Computed values

Within one-shot HSE06 on r2SCAN+rVV10 orbitals and geometries, a free-standing (010) film of 6 cation layers cut from monoclinic (P21/c) HfO2 (with 2 × (O replaced by NH) on each face per 26 Å² cell) (remark: not checked against measurements; sensitive to the arrangement of H) is found to have a change in ionisation energy from the bare film (from the bulk band edge, mean of both faces) of -2.47 eV.
The reaction SiHCl3(g) + H* → SiHCl2* + HCl(g) (exchange with a surface group; the two bonds swap partners) at a surface Si atom on H/Si(111) (1.15 nm² cell) was studied in rev-vdW-DF2//r2SCAN+rVV10 (remark: not checked against measurements), where its activation barrier (from the adsorbed state) equals 2.03 eV, its transition-state energy (relative to the separated reactants) equals 1.76 eV, its reverse barrier (from the adsorbed products) equals 1.48 eV and its overall barrier (largest rise from any state to a later one, desorption included) equals 2.03 eV.